crystal & case & theory & remark & result \\
\hline
polar o-phase (Pca21) ZrO$_2$ (111) film with 5 layers of metal ions and vacuum on both sides & polar axis c, at +3% biaxial strain, bare & one-shot HSE06 on r2SCAN+rVV10 orbitals and geometries & not checked against measurements; the k-mesh can miss a band edge & electron affinity (EA) based on the bulk conduction band edge, on the face with positive polarisation charge 2.01 eV; EA (bulk band edge, negative polar face) 2.39 eV \\
Pbcn HfO$_2$ (011) slab in vacuum (7 cation layers) & indexed on a 4.9 × 5.7 × 5.2 Å cell, bare & one-shot HSE06 on r2SCAN+rVV10 orbitals and geometries & not checked against measurements; the k-mesh can miss a band edge & depth of the bulk conduction band minimum below the mean vacuum level of the two faces 2.12 eV \\
polar o-phase (Pca21) Hf$_{0.5}$Zr$_{0.5}$O$_2$ (111) film with 5 layers of metal ions and vacuum on both sides & polar axis c, Hf and Zr in alternate planes, with 2 H2O taken up on each face per 45 Å² cell & r2SCAN+rVV10 & not checked against measurements; sensitive to the arrangement of H; the k-mesh can miss a band edge & electron affinity (EA) based on the bulk conduction band edge, on the face with positive polarisation charge 1.94 eV; EA (bulk band edge, negative polar face) 3.37 eV \\